First-principles data

r²SCAN gives CuHfF₂ (space group P2/c) a formation energy of -2.50 eV per atom. HSE06 with spin-orbit coupling predicts that Pd₃Sc₂S₆ (space group C2/m) has an excess of the least direct gap over the band gap by HSE06 with spin-orbit coupling of 0.15 eV and a narrowing of HSE06's band gap by spin-orbit coupling of -0.01 eV.